Computed values

Cd2PbHg3S3Se3 (P31m)
functional: HSE06
remark: doubtful: it includes the strain energy of another functional's geometry
energy of mixing from CdHgSSe and PbHgSSe in the P3m1 structure: -11.40 meV/atom